Calculations on a Fe4Co(110) slab [I4/m] (8.9 Å slab) with PBEsol yield a DOS within ~0.2 eV of E_F of 0.818 states/eV per atom, a spin polarization near E_F of -43.96 % and a largest atomic spin magnetic moment of 2.934 Bohr magnetons.

With PBE, we obtain for a HfNbAlC(11-20) slab [P-3m1] (6.4 Å slab) a work function φ of 3.4 eV.

With PET-OMat-S (machine-learned potential), we obtain for CoCu [C2/m] (remark: without LO-TO splitting) a highest optical phonon frequency at Γ of 276 cm^-1.

With PBEsol, we obtain for the (0001) surface of ilmenite-type MgSnO3 [R-3] (4.7 Å film) a surface energy per unit area of 0.9 J/m2.

With HSE06@PBE, we obtain for a thenardite-type disilver sulfate(001) slab (15.3 Å slab) an electron affinity χ of 4.5 eV.

Calculations on the (11-20) surface of HfZr [P-6m2] (6.4 Å film) with PBE (remark: doubtful) yield a DOS within ~0.2 eV of E_F of 1.110 states/eV per atom.

Calculations on the (11-20) face of GeC (germanium carbide) [R-3m] (6.5 Å slab) with HSEsol yield a theoretical VBM–CBM gap of 0.0 eV.

With PBEsol, we obtain for GaInO3 [Cm] (remark: doubtful: it includes the strain energy of another functional's geometry) a ΔH_f of -1.7 eV per atom.

With WC, we obtain for a wurtzite indium monoantimonide(10-10) slab [P63mc] (11.9 Å slab) a theoretical VBM–CBM gap of 0.6 eV. In the lab, bulk InSb (F-43m) shows a band gap of 0.17 eV (298 K).

Calculations on NbW2Mo [Cmm2] with PBEsol yield a DOS within ~0.2 eV of E_F of 0.417 states/eV per atom and an average Fermi velocity of 7.288 10⁵ m/s.

With r2SCAN, we obtain for a Nb3MoCN2(100) slab [I4mm] (4.4 Å slab) an average distance from each atom to its closest neighbor of 2.112 Å, a film thickness t from the outermost nuclear positions of 2.683 Å and a shortest interatomic distance of 2.090 Å.

Calculations on the (111) surface of In [Im-3m] (14.3 Å film) with PBEsol (remark: doubtful) yield a DOS within ~0.2 eV of E_F of 0.430 states/eV per atom.

Calculations on AgBiMo2O8 [I-4] with PBE yield a cell volume per atom of 14 Å3/atom.

Calculations on ordered Zn0.75Cd0.25Te0.75Se0.25 [R3m] with optB88-vdW (remark: doubtful: it includes the strain energy of another functional's geometry) yield an excess enthalpy over a mechanical mixture of P-43m Zn3CdTe4 and P-43m Zn3CdSe4 of 15.03 meV per atom.

Calculations on chlorine at the phosphorus position in LiFeP [P4/nmm] (1/8 substitution) with rev-vdW-DF2 yield a DOS within ~0.4 eV of E_F of 0.420 states/eV per atom.

With LDA, we obtain for an ordered Ga0.6Al0.4Sb(11-20) slab [R3m] (4.4 Å slab) an electron affinity χ of 4.0 eV.

With PBE0@PBE, we obtain for beta-gallium sesquioxide a theoretical lowest direct bandgap of 4.420 eV. Measurements on Ga2O3 (C2/m) find a smallest direct gap of 4.9 eV (β, ARPES).

Calculations on a hcp cobalt metal(0001) slab [P63/mmc] (17.8 Å slab) with rSCAN yield a DOS within ~0.2 eV of E_F of 0.710 states/eV per atom, a spin polarization near E_F of -63.17 % and a largest atomic spin magnetic moment of 1.944 Bohr magnetons.

Calculations on LaYCl6 [P-6] with PBEsol yield a ΔH_f of -2.4 eV per atom.

Calculations on boron at the carbon position in TiNbC2 [R-3m] (1/14 substitution) with PBEsol yield a substitution energy of 0.5 eV.

With HSE06, we obtain for the (110) surface of cubic BAs [F-43m] (15.3 Å film) an electron affinity χ of 4.5 eV.

With r2SCAN+D3(BJ), we obtain for a two-dimensional (2D) nanosheet of BiSbSeTe2 [P21/m] (2 layers thick) an electron affinity χ of 4.4 eV.

Calculations on SiGe4C [Cm] with PBEsol yield a DOS within ~0.4 eV of E_F of 0.260 states/eV per atom.

With PBEsol, we obtain for an ordered Sr0.5Ba0.5H2(101) slab [P4/mmm] (14.1 Å slab) (remark: doubtful: it includes the strain energy of another functional's geometry) a surface energy per unit area of 0.3 J/m2.